Compound	Space group	Case	Functional	Remark	Surface energy [J/m²]
Hf₂Zr₂Hg₂C₃ (0001)	P-3m1, #164	-	DFT-r2SCAN	-	1.0
LiPtZn₂ (221)	Fm-3m, #225	-	r²SCAN+rVV10	-	1.4
Pt3Au3Zn2Al4	P-3m1	(0001) surface	DFT-r2SCAN	-	1.1
TiFeIrGa	F-43m	(331) surface	r²SCAN+rVV10	may be polar	2.6
Ca₃NTe (110)	Pm-3m, #221	-	DFT-r2SCAN	-	0.4
Na₇O₂(PO₄)	P2₁, #4	(100) face	DFT-r2SCAN	-	0.5
K₂Li₂Zn₃S₅ (112)	I-4, #82	-	DFT-r2SCAN	-	0.4
Ca₂₃HgSb₈(BO₃)₈ (1-11)	P1, #1	-	DFT-r2SCAN	may be polar	0.9